With r²SCAN, we obtain for cubic PtHfSi [F-43m, No. 216] an energy of formation of -1.13 eV/atom.
With PET-OMAD-S (machine-learned potential), we obtain for Pb2SSe [P-1] an energy of formation of -0.54 eV/atom.